[HSE06 hybrid DFT] alpha-quartz SiO2, K(i), charge 0, spin 1/2, about C1 symmetry, nucleus: K with 7 O at 2.40 to 2.76 Å, part of the defect, 2.93 Å from the atom with the most spin (remark: this charge is never the stable one): eQV_zz/h for the potassium-39 nucleus = -5.16 MHz, nuclear quadrupole coupling asymmetry η = 0.17, Voronoi spin population of the atom = 0.002 electrons
[r2SCAN+rVV10] Ba-substituted polar orthorhombic Hf0.75Zr0.25O2 with Ba on 6.25% of cation sites and 3.12% of the O sites vacant to compensate it, stress-free, one quasi-random Hf23Zr7Ba2O62 cell, uniform polarization reversal with oxygen crossing the cation planes, through Pbcm (remark: this method missed its lab check; real films switch at far lower fields): intrinsic coercive field from the maximum slope of the switching path, forward = 17.2 MV/cm, Ec (intrinsic, max. path slope, backward) = 17.0 MV/cm
[CCSD(T)//ωB97X-D3(BJ)] bimolecular gas-phase exchange RuHF4 + SiH4 → RuH2F3 + SiH3F (remark: not checked against measurements; a species has a lower, rearranged form; a species is a high-lying doublet, not what would really form): enthalpy change of the reaction at 298 K = -36.0 kJ mol⁻¹
[PBEsol on rescaled r2SCAN geometries] Al3 Cu2 in #164, free-standing 0.43 nm thick (10-10) film, 4 atomic layers, both faces Al-terminated (remark: this method missed its lab check on elements' work functions): Φ = 4.31 eV
[TASK] near-interface O_C in SiO2/4H-SiC (polar faces), 3.6 Å into the 4H-SiC from interface 2, the C face, (000-1), of 4H-SiC against SiO2, at a site bonded to 4 Si (remark: one site in one model; shallow levels aren't counted): stable charge state in the p-type limit (EF at the top of the 4H-SiC valence band) = 2 e, stable charge q for a Fermi energy at the 4H-SiC conduction-band edge = 0.00 e
[DD-r2SCAN] m-HfO2, (Nb(Hf)–S(O)) defect complex, in its lowest form at each charge (remark: not checked against measurements): minimum eigenvalue of the elastic dipole tensor P(q = +1), electron chemical potential at the VBM (positive for a defect that expands the host) = -7.3 eV, intermediate principal double-force moment of the defect (elastic dipole, positive = expansive), charge +1, Fermi level at the top of the valence band = 1.4 eV, elastic dipole tensor, max. principal value (q = +1, EF at VBM, > 0 for expansion) = 17.4 eV
[HSE06 hybrid DFT] O1 Zn1, (Cu(Zn)–V(O)) defect complex, charge 0, spin 1/2, about Cs symmetry, nucleus: Zn with 4 O at 1.96 to 2.00 Å, 3.19 Å from the atom with the most spin (remark: this charge is never the stable one; the isotropic part lacks core polarization): ⁶⁷Zn principal hyperfine coupling constant (smallest in magnitude) = -0.78 MHz, principal component of A(⁶⁷Zn) with the second-largest absolute value = -1.31 MHz, largest-magnitude principal value of the ⁶⁷Zn hyperfine tensor = -2.17 MHz
[HSE06 hybrid DFT] Ga1 In1 O4 Zn1 in #10, (Al(Ga)–O(i)) defect complex, with its cations ordered, net spin 1 μB at charge -1 and 0 μB at charge -2, in a metastable form at charge -2 (remark: one charge is never the lowest (negative U); the pair isn't bound at some charges): mass-weighted atomic displacement between the relaxed -1 and -2 charge states = 6.03 amu^½ Å, largest atomic displacement between the -1 and -2 charge states = 0.71 Å
[r2SCAN meta-GGA] IrSi in Pnma, Pt migration by the interstitial mechanism, axes b < a < c (remark: not checked against measurements): migration barrier Em (∥ [010]) = 1.73 eV, migration barrier in all three dimensions = 2.46 eV, formation energy of the highest transition state for Pt migration, referenced to bulk Pt = 3.51 eV, E_int − E_min, with E_int for the true interstitial and E_min for the lowest-energy form, on a host site = 0.57 eV, Em for the direct interstitial mechanism, solute never residing on a host site = 1.55 eV
[optB88-vdW//rev-vdW-DF2] reaction H2* → 2 H* on Si-terminated Mo3Si(110) precovered with 17.7 H per nm², 1.35 nm² cell (remark: the same calculation in rev-vdW-DF2 missed its lab check on clean surfaces' barriers; the layer rearranges into a higher form than its reference, and a lower one may exist; the search may have missed a lower arrangement of the layer): apparent activation barrier, referenced to the gas-phase reactant = 0.52 eV, difference in gas-referenced transition-state energy between the covered and clean surfaces (covered − clean) = 0.59 eV
[LAK + Landauer transport] P-decorated Σ13 [001](510) symmetrical tilt boundary in fcc copper, substituting for Cu, 1.02 solute atoms per nm² (remark: the same calculation in r2SCAN missed its lab check on pure metals' clean boundaries; may not be converged): solute-induced increase in specific grain boundary resistance = 0.096 fΩ m², area-normalized resistance = 0.212 fΩ m², mean electron reflection probability = 19.2 %, Landauer conductance per unit area = 0.9091 ×10¹⁵ S/m²
[ωB97M-V/SMD//B3LYP-D4] aqueous scission of the silicon–oxygen bond in Si(OSiH3)2(OH)-OSiH3 (a molecular model for SiO2) by H3PO4 in the presence of H3O⁺, 3 further explicit waters, etchant at 1 mol/L, its parts already together, associative path (remark: this method missed its lab check): electronic energy ΔE of the first TS (formation of the silicon-oxygen bond) with the isolated reactants as zero = -27.3 kJ mol⁻¹, electronic energy of intermediate 1 (adduct) referenced to the infinitely separated reactants = -31.5 kJ mol⁻¹, electronic energy of TS2 (H transfer) relative to the separated reactants = -8.5 kJ mol⁻¹, electronic energy of the adduct intermediate IM2 with respect to the separated reactants = -17.4 kJ mol⁻¹, electronic energy of INT3 (adduct) relative to the separated reactants = -15.6 kJ mol⁻¹
[r2SCAN+rVV10] beta-Si3N4 (0001) surface, 6.0 NH2/nm² + 6.0 NH/nm², reaction N-SiH2Cl* + H → N-SiH2* + HCl (ligand's removal by a hydrogen atom; following N-H* + SiH2Cl2 → N-SiH2Cl* + HCl; the grafted Si is bonded to one NH of the surface), 1.50 nm² cell: TS distance between the H and Cl atoms that become bonded = 1.47 Å, TS bond length of the Si–Cl bond that is cleaved = 2.50 Å, lower bound on ν‡ (imaginary mode, absolute value) = 247 cm-1
[r2SCAN+rVV10] TiN(100) + 1.4 S/nm² (adsorbed on the bare surface), removal of one surface atom as TiS(g), 0.71 nm² cell (remark: not checked against measurements; a rebuilt layer, which a real surface needn't reach; an upper bound): energy of removal at the most favourable site found, using surface ligands where any are needed = 7.50 eV
[r2SCAN+rVV10] initially clean rutile GeO2(110) with 3.7 adsorbed HCl molecules per nm², 1.07 nm² cell (remark: sensitive to the slab's thickness): mean Bader charge before modification of surface O bonded to 1 H of the added atoms = -1.23 e, avg. Bader partial charge, surface O carrying 1 added H, after modification = -1.25 e, pre-modification average O–Ge back-bond distance (bonds that remain unbroken) at surface O sites that bind 1 added H = 1.787 Å, avg. O-Ge back bond length, modified surface, intact bonds, surface O with 1 added H = 1.920 Å
[r2SCAN + one-dimensional multiphonon theory with HSE06 coupling] Si, (Pt(Si)–O(i)) defect complex, net spin 1 μB at charge +1 and 0 μB at charge 0 (remark: one charge would lose its carrier to a band; such values missed their lab check badly, and real capture can be far faster): hole capture cross section by direct multiphonon emission at 300 K for the defect in charge state 0 = 2.9e-15 cm²
[r2SCAN meta-GGA] Fe on Ga's site near the interface of amorphous Al2O3 on amorphous InGa3Zn2O8, 0.4 Å into the amorphous InGa3Zn2O8 from interface 1, at a site bonded to 4 O (remark: one site in one model; one charge is only metastable; the glass itself may hold the carrier): ε(0/-1) − E_VBM, a-InGa3Zn2O8 = 2.53 eV
[r2SCAN meta-GGA] amorphous oxide of In and Zn in the atomic ratio 5:1, Zn atom (bonded to 5 O; to 4 O without the defect; 3.32 Å from the defect) at interstitial H (charge -1; as a hydroxyl; nearest metals In at 2.7 Å, In at 2.7 Å, In at 2.9 Å, In at 3.3 Å and In at 3.3 Å) (remark: not checked against measurements; a learned potential made the glass; metals trap two of the electrons, and in HSE06 such forms are almost never as stable as charge +1; includes a lasting rearrangement of the glass; without the cell's charged background, about 0.2 eV higher per unit of positive charge; with the core hole its sign may differ): initial-state Zn 1s core-level binding energy shift relative to the Zn average in the defect-free film = -0.30 eV, initial-state contribution to the Zn 1s binding energy shift, referenced to the same atom with no defect present = -0.22 eV
[HSE06 hybrid DFT] near-interface indium vacancy at the Al2O3/In0.5Ga0.5As(001) interface with cation termination, 3.3 Å into the In0.5Ga0.5As from interface 2, the lower cation-terminated (001) face of In0.5Ga0.5As against Al2O3, at a site bonded to 4 As (remark: one site in one model; the defect moves or rebonds away from this site): net spin magnetic moment in charge state +1 = 0.00 μB, shortest As-As distance across the vacancy in charge state +1 = 2.45 Å
[HSE06 on r2SCAN geometries] C in #227, Sn on C's site at the 30° Shockley partial, Burgers vector 1/6⟨112⟩, line along ⟨110⟩, glide plane (111), core structure: glide set, with its core atoms paired along the line, one defect per 10.1 Å of line (remark: the same calculation in r2SCAN missed its lab check in Si): binding energy to the dislocation (positive = attractive) at a Fermi level 0.07 eV above the VBM = 3.55 eV, binding energy to the dislocation (positive = attractive) at a Fermi level 5.13 eV above the VBM = 5.17 eV
[HSE06 hybrid DFT] alpha-Al2O3 in R-3c, C on Al's site next to Si on Al's site, charge +1, spin 1/2, about C3 symmetry, nucleus: O with 1 C at 1.39 Å and 3 Al at 1.97 to 2.17 Å, 1.39 Å from the atom with the most spin, mean of 3 alike: ¹⁷O Fermi contact term = -15.3 MHz, anisotropic part b of the ¹⁷O hyperfine interaction (A∥ = a_iso + 2b) = -13.6 MHz, ¹⁷O NQCC = -9.03 MHz, nuclear quadrupole coupling asymmetry η = 0.25, Voronoi spin population of the atom = 0.067 electrons, PAW-sphere s spin population of the atom = 0.002 electrons
[ωB97M-V/SMD//B3LYP-D4 with no outer waters] [MoO2(C7H4O3)(OH)(H2O)]− in water, distorted octahedral, singlet, ligand bound by 1 carboxyl O and 1 phenolic O; ligand, in any protonation state: salicylate: IAO-derived charge on the molybdenum atom = 1.87 e, intrinsic atomic orbital charge on the salicylate ligand = -1.25 e, aqua ligand charge (IAO) = 0.08 e, average net charge per oxo ligand from IAO population analysis = -0.64 e, partial charge on the hydroxide ligand from intrinsic atomic orbital analysis = -0.43 e, intrinsic atomic orbital (IAO) charge of the most positive hydrogen = 0.424 e
[binary-encounter-Bethe (BEB) theory on G0W0 levels//ωB97X-D3(BJ)] gaseous Zr(OMe)4(NCMe), name: (acetonitrile)tetramethoxozirconium (remark: not checked against measurements): total electron impact ionisation cross-section at 10 eV = 0.288 Å², total electron impact ionisation cross-section at 12 eV = 1.83 Å², total electron impact ionisation cross-section at 15 eV = 4.57 Å², total electron impact ionisation cross-section at 20 eV = 11.3 Å², total electron impact ionisation cross-section at 30 eV = 21.2 Å², total electron impact ionisation cross-section at 50 eV = 29.8 Å²
[r2SCAN meta-GGA] amorphous In-Ga-Zn-O (In:Ga:Zn = 1:4:1), O atom (bonded to 1 In, 2 Ga and 1 Zn; 2.88 Å from the defect) at an O vacancy (charge +2; the missing O was bonded to 1 In, 1 Ga and 1 Zn; nearest metals Zn at 2.2 Å, In at 2.4 Å, Ga at 2.7 Å, Ga at 3.2 Å and Ga at 3.8 Å) (remark: not checked against measurements; a learned potential made the glass; without the cell's charged background, about 0.2 eV higher per unit of positive charge; with the core hole its sign may differ): initial-state O 1s core-level binding energy shift relative to the O average in the defect-free film = 0.83 eV, initial-state contribution to the O 1s binding energy shift, referenced to the same atom with no defect present = 0.26 eV